Simulation summary

| compound | symmetry | system | functional | E_form [eV] |
|---|---|---|---|---|
| YTaN₂ (yttrium tantalum nitride) | Pnma, orthorhombic | neutral missing Y atom, Y-rich chemical potentials | r2SCAN | 4.1 |
| Sb₂TeSe₂ | R3m, rhombohedral | neutral missing Te atom, Te-rich chemical potentials | r2SCAN+rVV10 | 1.5 |
| rhombohedral Ni₃Se₂ | - | neutral missing Ni atom, Ni-rich chemical potentials | r2SCAN | 0.3 |
| RbCuO (rubidium copper oxide) | I4/mmm, tetragonal | neutral missing O atom, O-rich chemical potentials | r2SCAN | 4.3 |
| Ba7Ir12B12 | R-3m | neutral B vacancy, site 18f at 0.44 0 0, B-rich | r2SCAN | 2.0 |
| HfNbO₄ (hafnium niobium oxide) | P2₁/c, monoclinic | neutral missing Hf atom, Hf-rich chemical potentials | r2SCAN | 3.6 |
| Sc11Ge10 | I4/mmm | neutral Ge vacancy, site 8h at 0.38 0.38 0, Ge-rich | r2SCAN | 0.6 |
| La₃NiAlS₇ (lanthanum nickel aluminum sulfide) | P6₃, hexagonal | neutral missing Ni atom, Ni-rich chemical potentials | r2SCAN | 1.9 |
| purpurite (MnPO₄) | - | neutral missing P atom, P-rich chemical potentials | r2SCAN+U | 11.3 |
| 1T'-TaTe2 | C2/m | neutral Ta vacancy, site 2a at 0 0 0, Ta-rich | r2SCAN+rVV10 | 2.6 |
| Sc₅SeS₅ | C2/m, monoclinic | neutral missing Se atom, Se-rich chemical potentials | r2SCAN | 3.9 |
| GeSeS | P2₁/c, monoclinic | neutral missing S atom, S-rich chemical potentials | r2SCAN+rVV10 | 1.5 |
| intermetallic PrV₂Al₂₀ | Fd3̄m, cubic | neutral missing Al atom, 16c position, (x, y, z) = (0, 0, 0), aluminum-rich environment | r2SCAN | 0.3 |
| PtGe₂ (platinum germanide) | Pnnm, orthorhombic | neutral missing Pt atom, Pt-rich chemical potentials | r2SCAN | 2.7 |
| monoclinic Cr₃Se₄ | - | neutral missing Se atom, 4i site at (0.12, 0, 0.45), Se-rich conditions | r2SCAN | 2.6 |
| orthorhombic CuGeO₃ | Pmma, orthorhombic | neutral missing O atom, under O-rich conditions, 4j site with fractional coordinates 0.08, 0.5, 0.22 | r2SCAN+rVV10 | 3.4 |
| ZrNi9In2 | R-3m | neutral In vacancy, In-rich | r2SCAN | 1.7 |
| ScSb₃S₆ | P2₁/m, monoclinic | neutral missing Sc atom, Sc-rich chemical potentials | r2SCAN+rVV10 | 6.7 |
| Hf₃SiO₈ | I4̄2m, tetragonal | neutral missing Hf atom, hafnium-rich environment, lattice site 4d at (x, y, z) = (0, 0.5, 0.25) | r2SCAN | 16.2 |
| ordered Mg₀.₂₅Cd₀.₇₅Se | P4̄3m, cubic | neutral missing Se atom, Se-rich chemical potentials | r2SCAN+rVV10 | 3.1 |
| BaZn₃(BO₃)₂F₂ | P3̄, trigonal | neutral missing O atom, O-rich chemical potentials | r2SCAN | 5.6 |
| YCu₂O₄ (yttrium copper oxide) | I4₁/a, tetragonal | neutral missing O atom, O-rich chemical potentials | r2SCAN | 2.6 |
| MgCd4O5 | I-4 | neutral Mg vacancy, Mg-rich | r2SCAN | 9.3 |
| Mg₃TeO₆ | R3̄, rhombohedral | neutral missing O atom, Wyckoff site 18f, x = 0.03, y = 0.19, z = 0.88, O-rich chemical potential | r2SCAN | 3.8 |